{"formula": "wurtzite GaN", "case": "beryllium–iron defect pair (Be_i–Fe_Ga), charge +2, spin 5/2, about Cs symmetry, nucleus: Ga with 4 N at 1.94 to 1.96 Å, 3.22 Å from the atom with the most spin, mean of 2 alike", "xc": "r²SCAN on HSE06 geometries", "nuclear quadrupole coupling constant (NQCC) of gallium-69 [MHz]": 5.21, "integrated spin magnetization in the atom's Voronoi volume [electrons]": 0.010}